DFT results

Q: What does r²SCAN give for YRuSi₃ [No. 107]?
A: The Y 4d electron count per atom (filled states) is 2.1, the occupied Y 4d band center relative to the Fermi level is -2.97 eV, the Ru 4d electron count per atom (filled states) is 7.7, the occupied Ru 4d band center relative to the Fermi level is -2.96 eV, the Si 3p electron count per atom (filled states) is 2.7 and the occupied Si 3p band center relative to the Fermi level is -3.92 eV.

Q: What does r²SCAN give for Ru2ZnP [Cmcm]?
A: The Ru 4d electron count per atom (filled states) is 7.5, the occupied Ru 4d band center relative to the Fermi level is -2.88 eV, the Zn 3d electron count per atom (filled states) is 10, the occupied Zn 3d band center relative to the Fermi level is -7.36 eV, the P 3p electron count per atom (filled states) is 3.3 and the occupied P 3p band center relative to the Fermi level is -5.89 eV.

Q: What does r2SCAN+U give for CuMgZnF₆ [No. 102]?
A: The Cu 3d electron count per atom (filled states) is 9.1, the occupied Cu 3d band center relative to the valence band maximum is -2.97 eV, the Zn 3d electron count per atom (filled states) is 10, the occupied Zn 3d band center relative to the valence band maximum is -3.21 eV, the F 2p electron count per atom (filled states) is 5.8 and the occupied F 2p band center relative to the valence band maximum is -3.13 eV.

Q: What does r²SCAN give for AgInGa4 [C2/m]?
A: The Ag 4d electron count per atom (filled states) is 9.7, the occupied Ag 4d band center relative to the Fermi level is -5.47 eV, the In 5s electron count per atom (filled states) is 1.3, the occupied In 5s band center relative to the Fermi level is -4.54 eV, the In 5p electron count per atom (filled states) is 1.6 and the occupied In 5p band center relative to the Fermi level is -3.95 eV.

Task: estimate the r²SCAN result for Zr₃Co₄Ga₂ [No. 12].
Answer: Ga 4p electron count per atom (filled states) 2.6 and occupied Ga 4p band center relative to the Fermi level -3.24 eV

Task: estimate the r²SCAN result for sodium trihydrogen selenite (NaH₃Se₂O₆) [No. 14].
Answer: H 1s electron count per atom (filled states) 0.4, occupied H 1s band center relative to the valence band maximum -7.04 eV, Se 4p electron count per atom (filled states) 2.2, occupied Se 4p band center relative to the valence band maximum -4.69 eV, O 2p electron count per atom (filled states) 4.9 and occupied O 2p band center relative to the valence band maximum -2.67 eV

Q: What does r²SCAN give for FePt₄Cu₃ [No. 123]?
A: The Fe 3d electron count per atom (filled states) is 6.4, the occupied Fe 3d band center relative to the Fermi level is -3.97 eV, the Pt 5d electron count per atom (filled states) is 9.1, the occupied Pt 5d band center relative to the Fermi level is -3.26 eV, the Cu 3d electron count per atom (filled states) is 9.7 and the occupied Cu 3d band center relative to the Fermi level is -2.39 eV.

Task: estimate the r²SCAN result for Bi₃W₂SbO₁₂ [No. 1].
Answer: Bi 6s electron count per atom (filled states) 1.8, occupied Bi 6s band center relative to the valence band maximum -8.39 eV, Bi 6p electron count per atom (filled states) 1.3, occupied Bi 6p band center relative to the valence band maximum -3.83 eV, W 5d electron count per atom (filled states) 3.1 and occupied W 5d band center relative to the valence band maximum -5.03 eV

Task: estimate the r2SCAN+rVV10 result for C₅H₅ClN₂ [No. 14].
Answer: C 2p electron count per atom (filled states) 2.7, occupied C 2p band center relative to the valence band maximum -5.61 eV, H 1s electron count per atom (filled states) 0.6, occupied H 1s band center relative to the valence band maximum -6.87 eV, N 2p electron count per atom (filled states) 3.9 and occupied N 2p band center relative to the valence band maximum -4.86 eV

Q: What does r²SCAN give for Ta₃Mn [No. 123]?
A: The Ta 5d electron count per atom (filled states) is 4.0, the occupied Ta 5d band center relative to the Fermi level is -2.19 eV, the Mn 3d electron count per atom (filled states) is 5.9 and the occupied Mn 3d band center relative to the Fermi level is -1.71 eV.

Q: What does r²SCAN give for NiInIO6 [P42nm]?
A: The I 5p electron count per atom (filled states) is 1.5, the occupied I 5p band center relative to the valence band maximum is -7.06 eV, the O 2p electron count per atom (filled states) is 4.9 and the occupied O 2p band center relative to the valence band maximum is -3.25 eV.

Task: estimate the r²SCAN result for Ti₄CN₃ [No. 13].
Answer: Ti 3d electron count per atom (filled states) 2.5, occupied Ti 3d band center relative to the Fermi level -4.04 eV, C 2p electron count per atom (filled states) 3.4, occupied C 2p band center relative to the Fermi level -4.05 eV, N 2p electron count per atom (filled states) 4.2 and occupied N 2p band center relative to the Fermi level -5.27 eV

Q: What does r²SCAN give for La2NiAuZn [P21/m]?
A: The Au 5d electron count per atom (filled states) is 9.6, the occupied Au 5d band center relative to the Fermi level is -4.93 eV, the Zn 3d electron count per atom (filled states) is 10 and the occupied Zn 3d band center relative to the Fermi level is -7.34 eV.

Task: estimate the r²SCAN result for Ra₄Au₃ [No. 12].
Answer: Au 5d electron count per atom (filled states) 9.9 and occupied Au 5d band center relative to the Fermi level -4.70 eV

Task: estimate the r²SCAN result for HfIrGe [No. 189].
Answer: Ge 4p electron count per atom (filled states) 3.0 and occupied Ge 4p band center relative to the Fermi level -4.15 eV

Task: estimate the r²SCAN result for Rh3CuIn2 [P4/mmm].
Answer: In 5p electron count per atom (filled states) 2.0 and occupied In 5p band center relative to the Fermi level -3.89 eV